Q: What does HSE give for Ag at an interstitial site in quartz (SiO₂) in P3₂21 (net spin moment: 1 μB for charge 0, 0 μB for charge -1, metastable defect configuration for charge 0) (remark: one charge is never the lowest (negative U); such values missed their lab check)?
A: The relaxation energy in charge state 0, from the equilibrium geometry of charge state -1 is 1.09 eV, the Huang–Rhys factor for lattice relaxation after the charge-state change -1 → 0, evaluated in charge state 0 is 26, the ħω_eff, charge state q = 0, along the 0/-1 configuration coordinate is 32 meV, the relaxation energy in charge state -1, from the equilibrium geometry of charge state 0 is 1.19 eV, the Huang–Rhys factor for lattice relaxation after the charge-state change 0 → -1, evaluated in charge state -1 is 27 and the ħω_eff, charge state q = -1, along the 0/-1 configuration coordinate is 36 meV.

Task: estimate the transition-state theory on rev-vdW-DF2//r2SCAN+rVV10 result for the reaction [CH3O]* + Ru(PhEt)(Et-chd) → [CH3O]Ru(PhEt)* + Et-chd (Ru(PhEt)(Et-chd) = (1-ethyl-1,4-cyclohexadiene)(ethylbenzene)ruthenium) at a full inhibitor layer of trimethoxy(propyl)silane (bound by Si(nPr)(OMe)3 → SiC5H13O2* + CH3O*; 1.7 per nm²) on clean TiN(100) surface (at a gas pressure of 10 Pa, in a 1.78 nm² simulation cell) (remark: not checked against measurements; a spectator ligand has slipped on or left its metal; from a constrained structure, not a true saddle; with estimated vibrations).
Answer: lg(k_rev/s⁻¹), T = 250 °C -4.4 and log10 of the reactive sticking probability at 250 °C -24.8

Q: What does DD-RSH-CAM give for Zn incorporated on the Ti sublattice in cubic TiSrO₃?
A: The maximum stable charge state is 2 e and the lowest stable charge state is -2 e.

Task: estimate the r²SCAN result for an O atom (bonded to 1 In, 1 Ga and 1 Zn; 2.75 Å from the defect) at an O vacancy holding two H (charge +2; as one H on metal and a hydroxyl; the missing O was bonded to 2 Ga and 1 Zn; nearest metals Ga at 1.9 Å, Ga at 2.0 Å, Zn at 2.9 Å, Ga at 3.3 Å and Ga at 3.3 Å) in amorphous 1:3:2 indium-gallium-zinc oxide (remark: not checked against measurements; a learned potential made the glass; without the cell's charged background, about 0.2 eV higher per unit of positive charge; with the core hole its sign may differ).
Answer: initial-state O 1s core-level binding energy shift relative to the O average in the defect-free film 0.41 eV and ΔE_B(O 1s, initial state) with respect to the same site in the defect-free cell 0.47 eV

Q: What does r2SCAN ΔSCF on r2SCAN+rVV10 geometries give for a surface Al atom (bonded to 4 O, and to O of the adsorbate; 1.7 Å below the adsorbate-free surface's top heavy atom) beside reacted HCOOH (split into CHO2 (on Al) and H (on O)) on amorphous Al₂O₃ surface at a coverage of 7.2 OH per nm² (surface coverage 0.90 nm⁻²) (remark: one small patch, and a learned potential made the glass; the surface is metastable, as it has a lower form; other products may be lower)?
A: The Al 2p3/2 core-level shift with respect to the substrate line is 0.58 eV, the initial-state component of the Al 2p3/2 binding energy shift with respect to the substrate line is 0.37 eV and the final-state contribution to the Al 2p3/2 core-level shift relative to the substrate peak is 0.21 eV.

Task: estimate the r2SCAN+rVV10 result for single Rh atom on freestanding 1H-MoS₂ monolayer with one S vacancy in the top S layer (remark: not checked against measurements).
Answer: energy barrier for penetration through the sheet from above, measured from the landing site 4.95 eV and permeation barrier through the sheet from the lower side, relative to the adsorption site where the atom lands 3.27 eV

Q: What does PBE0-D3(BJ)//ωB97X-D3(BJ) give for gaseous SiCl2(NMe2)2 (name: dichlorobis(dimethylamino)silane) (remark: not checked against measurements; the ion is at best metastable)?
A: The VDE (anion) is 1.98 eV.

Task: estimate the HSE06-D3(BJ)//r2SCAN+rVV10 result for the reaction SiH2Cl* → SiH* + HCl(g) (elimination from an adsorbed fragment; the group's Cl leaves with one of its own H atoms) at the two atoms of one dimer (Si-SiH2Cl and Si-H) on otherwise H-covered Si(001)-2×1 (2.36 nm² cell) (remark: not checked against measurements).
Answer: reaction energy with products at infinite separation 2.78 eV, reaction energy to the adsorbed products, before desorption 2.49 eV and E_des of the gaseous product 0.28 eV

Q: What does r²SCAN give for one added water molecule (whole or as two hydroxyls) in amorphous Ga-Zn oxide (Ga:Zn = 2:1) (at a site beside a void where it rests at charge 0 as two hydroxyls, with O bonded to Ga at 1.87 Å, Zn at 2.12 Å, and O bonded to Ga at 1.92 Å, Zn at 2.05 Å, Zn at 2.16 Å) (remark: a learned potential made the glass; not checked against measurements, and a related check on crystals missed; one site in one model; includes a lasting rearrangement of the glass)?
A: The total energy of the two-hydroxyl configuration minus that of the molecular configuration is -0.23 eV.

Q: What does HSE give for In₄Ni₂Lu₅ in Pbam (structure optimized with r2SCAN, axes chosen so that b > a > c)?
A: The a-axis ρ₀λ figure of merit in the constant-mean-free-path approximation is 24.8 ×10⁻¹⁶ Ω m², the resistivity–mean free path product for transport along b, constant-λ approximation is 47.6 ×10⁻¹⁶ Ω m², the c-axis ρ₀λ figure of merit in the constant-mean-free-path approximation is 12.2 ×10⁻¹⁶ Ω m² and the resistivity × mean free path (constant MFP, based on direction-averaged conductivity) is 20.9 ×10⁻¹⁶ Ω m².

Q: What does ωB97M-V//ωB97X-D3(BJ) give for gaseous Pd(OH) (name: hydroxopalladium)?
A: The cation relaxation energy (E_relaxed − E_neutral geometry) is -0.05 eV and the energy of the relaxed anion relative to the anion at the neutral geometry is -0.04 eV.

Q: What does r²SCAN give for the 15 O atoms (those within 4 Å of the defect) at an O vacancy holding one H (charge -1; as H on metal; the missing O was bonded to 2 In and 1 Ga; nearest metals Ga at 1.5 Å, In at 2.0 Å, In at 2.4 Å, Ga at 3.0 Å and Ga at 3.4 Å) in amorphous In-Ga oxide (In:Ga = 1:2) (remark: not checked against measurements; a learned potential made the glass; metals trap two of the electrons, and in HSE06 such forms are almost never as stable as charge +1; without the cell's charged background, about 0.2 eV higher per unit of positive charge)?
A: The average initial-state O 1s BE shift vs. the same atoms in the defect-free cell is -0.21 eV.